r2SCAN gives In2MgNi (Cmcm, #63) a shear modulus of 28.9 GPa, a Young's modulus of 77.2 GPa, a Poisson ratio of 0.33, a density of 6.78 g/cm³, a hydrostatic bulk modulus of 77.2 GPa and a universal anisotropy index of 0.61.